Simulation summary

DFT-HSE06 run on Sr2ZrF8 [C2/m] finished: computed energy gap = 7.7 eV